Computed values

Crystal & Space group & Functional & E_f [eV/atom] \\
\hline
C16H13FN2O6 & P21 & r2SCAN+rVV10 & -0.34 \\
Rh4InBi12 & Im-3 & r2SCAN+rVV10 & -0.17 \\